Computed values

Q: What does rVV10 give for hexagonal Sb2Te (space group P-3m1) (+0.8% uniaxial strain parallel to [1-100])?
A: The DOS near EF (about ±0.2 eV) is 0.059 states/eV per atom, the strain energy per atom is 0.315 meV/atom and the σ_uniaxial (tensile > 0) is 0.386 GPa.

Task: estimate the PBEsol+SOC result for cubic CoFeSiTi (space group F-43m) (at the lattice parameters of CrFeCoSi).
Answer: DOS near EF (about ±0.2 eV) 0.510 states/eV per atom, maximum site-projected spin moment 0.554 Bohr magnetons and largest orbital moment magnitude on any atom 0.008 Bohr magnetons

Q: What does LDA give for monoclinic NiV5 (space group P2/m)?
A: The DOS near EF (about ±0.2 eV) is 1.164 states/eV per atom.

Task: estimate the rMS-RPBEl result for tetragonal Co4MoTi5 (space group P4/mmm) (-0.75% equibiaxial strain in (110)).
Answer: DOS near EF (about ±0.2 eV) 0.978 states/eV per atom